{"formula": "Ga3AlAsSb3", "sg": "P3m1, #156", "case": "-1% uniaxial strain along [11-20]", "xc": "r²SCAN", "softest optical mode frequency at q = 0 (negative if unstable) [cm⁻¹]": 40.09}
{"formula": "Mg3RhGa2", "sg": "Immm, #71", "case": "-1% uniaxial strain along [100]", "xc": "r2SCAN+SOC", "electronic DOS in a window of about ±0.2 eV centered on the Fermi energy [states/eV per atom]": 0.437, "energy difference ΔE with respect to the unstrained lattice [meV per atom]": 0.088, "uniaxial normal stress (compression negative) [GPa]": -0.137}
{"formula": "Zn2HfO4", "sg": "Pbam, #55", "xc": "r²SCAN", "harmonic average of the effective mass of holes over crystal directions [m_0]": 1.464}
{"formula": "lithium thiogallate", "sg": "I-42d, #122", "xc": "r²SCAN", "E_form [eV per atom]": -1.21}
{"formula": "Ca4Cd4SiGe3", "sg": "I4mm, #107", "xc": "PET-OMat-S (machine-learned potential)", "bulk modulus [GPa]": 47}
{"formula": "Ga2AlP2As", "sg": "I-4m2, #119", "xc": "LDA (VWN)", "harmonic average of the effective mass of holes over crystal directions [m_0]": 0.205}
{"formula": "PdAuSn", "sg": "I4mm, #107", "case": "on the lattice of AgAuSn", "xc": "r²SCAN", "remark": "doubtful", "Fermi velocity averaged over the Fermi surface [10⁵ m/s]": 9.347}
{"formula": "TiMo2Co", "sg": "Imm2", "xc": "HSE", "volume per atom [A^3/atom]": 14.6}